With PBEsol on HSE06 geometries, we obtain for the selenium-tin pair (Se$_\text{Si}$–Sn$_\text{Si}$) in elemental silicon (charge +1, spin 1/2, about C3v symmetry, nucleus: Si with 4 Si at 2.35 to 2.36 Å, 8.15 Å from the atom with the most spin, mean of 3 alike) (remark: probably depends on the cell's size; the isotropic part lacks core polarization) a ²⁹Si a$_{iso}$ of -10.9 MHz and an axial component b of the ²⁹Si hyperfine tensor (A∥ = a + 2b) of -0.19 MHz.
With r²SCAN on HSE06 geometries, we obtain for the beryllium-sulfur pair (Be$_\text{Si}$–S$_\text{C}$) in 4H-carborundum (4H polytype, charge +1, spin 1/2, on the hexagonal site of Si and the quasi-cubic site of C, about C1 symmetry, nucleus: Si with 4 C at 1.87 to 1.89 Å, 1.87 Å from the atom with the most spin, the lower in isotropic coupling's size of 2 such) (remark: the isotropic part lacks core polarization) a ²⁹Si a$_{iso}$ of 21.1 MHz and an axial component b of the ²⁹Si hyperfine tensor (A∥ = a + 2b) of 0.53 MHz.
Calculations on Os on Si's site in β-Si3N4 in P63/m (charge +1, spin 1/2, about Cs symmetry, nucleus: Si with 4 N at 1.73 to 1.75 Å, 3.26 Å from the atom with the most spin, mean of 2 alike) with PBEsol on HSE06 geometries (remark: the isotropic part lacks core polarization) yield a ²⁹Si a$_{iso}$ of -26.5 MHz and an axial component b of the ²⁹Si hyperfine tensor (A∥ = a + 2b) of -2.14 MHz.